- regular Si–N bond in the interfacial region of Si4O5N2 on Si(001), 0.9 Å into the Si from interface 1, total charge 0, reaction: Si-N + H2O → Si-OH + H-N: DFT-HSE06 (remark: one path at one site in one model; the bonds that change differ from those named; not checked against measurements) E_TS − E_IS 3.86 eV, activation energy for the reverse reaction, E_a,r 2.37 eV, E_FS − E_IS 1.49 eV
- Ge3≡Ge• dangling bond near the Al2O3/Ge(001) interface, 0.6 Å into the Ge from interface 2, the lower (001) face of Ge against Al2O3, total charge +1, reaction: Ge-H → bare Ge + H in a nearby bond: DFT-r2SCAN (remark: one path at one site in one model; a carrier stays in the bands, so the reacting atoms have another charge; not checked against measurements) E_TS − E_IS 1.92 eV, activation energy for the reverse reaction, E_a,r 0.70 eV, E_FS − E_IS 1.23 eV
- O vacancy near the interface of Al-doped HfO2/SiO2 on Si(001), 0.8 Å into the amorphous SiO2 from interface 2, the first interface of SiO2 with HfO2, total charge 0, reaction: Si-Si + H2 → Si-H + H-Si: HISS (remark: one path at one site in one model; an end point may not be fully relaxed; may include a change elsewhere in the stack; more than one step, with one saddle converged; not checked against measurements) E_TS − E_IS 2.87 eV
- a regular Si-Si bond near the interface of SiO2 on Si(001) (model 3), 1.6 Å into the Si from interface 1, total charge 0, reaction: Si-Si + NH3 → Si-NH2 + H-Si: DFT-HSE06 (remark: one path at one site in one model; not checked against measurements) E_TS − E_IS 2.80 eV, activation energy for the reverse reaction, E_a,r 1.68 eV, E_FS − E_IS 1.12 eV
- V_O near the nitrided SiO2/polar-face 4H-SiC interface, 2.3 Å into the amorphous SiO2 from interface 1, the Si face, (0001), of 4H-SiC against nitrided SiO2, total charge 0, reaction: among the atoms of Si-Si + HF, a step that breaks Si-Si and F-H and forms Si-H, Si-H and Si-F: RPBE (remark: one path at one site in one model; a more direct path may be much lower; not checked against measurements) E_TS − E_IS 1.68 eV, activation energy for the reverse reaction, E_a,r 1.19 eV
- regular Si-O bond near the interface of SiO2 on GaN(1-100), 1.3 Å into the amorphous SiO2 from interface 1, total charge 0, reaction: among the atoms of Si-O + a free H atom, a step that forms O-H: LC-ωPBE (remark: one path at one site in one model; a more direct path may be much lower; not checked against measurements) E_TS − E_IS 1.47 eV
- ordinary Si–O bond in the vicinity of the interface of amorphous Y2O3 on amorphous SiO2, 0.7 Å into the amorphous SiO2 from interface 1, total charge 0, reaction: Si-O + H2 → Si-H + H-O: HISS (remark: one path at one site in one model; may include a change elsewhere in the stack; not checked against measurements) E_TS − E_IS 1.47 eV, activation energy for the reverse reaction, E_a,r 1.62 eV, E_FS − E_IS -0.15 eV
- an N dangling bond (backed by three Ga) near the interface of Al2O3 on Al0.25Ga0.75N(0001), 1.0 Å into the Al0.25Ga0.75N from interface 2, the N face, (000-1), of Al0.25Ga0.75N against Al2O3, total charge 0, reaction: N-H → bare N + H on a nearby anion: HISS (remark: one path at one site in one model; not checked against measurements) E_TS − E_IS 1.80 eV, activation energy for the reverse reaction, E_a,r 0.16 eV, E_FS − E_IS 1.64 eV
- near-interfacial O vacancy in the am-Al2O3/ZnO(11-20) heterostructure, 2.3 Å into the ZnO from interface 1, total charge 0, reaction: the O vacancy + H2 → 2 H on its cations: RPBE (remark: one path at one site in one model; more than one step, with one saddle converged; not checked against measurements) E_TS − E_IS 0.34 eV, activation energy for the reverse reaction, E_a,r 1.19 eV
- a Ge dangling bond (backed by three Si) near the interface of SiO2 on relaxed Si0.75Ge0.25(001), 0.5 Å into the Si0.75Ge0.25 from interface 2, total charge +1, reaction: Ge-H + H in a bond of the channel → bare Ge + H2: HISS (remark: one path at one site in one model; may include a change elsewhere in the stack; the reactants have a lower arrangement; the same calculation in HSE06 missed its lab check) E_TS − E_IS 1.65 eV, E_FS − E_IS 0.85 eV
- dangling bond on an As atom back-bonded to one As, one Ga and one In, near the interface between Al2O3 and In0.5Ga0.5As(001) terminated by As, 1.3 Å into the In0.5Ga0.5As from interface 1, the upper As-terminated (001) face of In0.5Ga0.5As against Al2O3, total charge 0, reaction: As• + NH3 → As-NH2 + H: DFT-r2SCAN (remark: one path at one site in one model; the released atom ends up bonded, not free; an end point may not be fully relaxed; may include a change elsewhere in the stack; more than one step, with one saddle converged; not checked against measurements) E_TS − E_IS 3.02 eV
- non-defective Al–O bond near the interface of amorphous Al2O3 on the SnO(001) surface, 0.4 Å into the amorphous Al2O3 from interface 1, total charge 0, reaction: Al-O + H2 → Al-H + H-O: HISS (remark: one path at one site in one model; an end point may not be fully relaxed; may include a change elsewhere in the stack; not checked against measurements) E_TS − E_IS 0.38 eV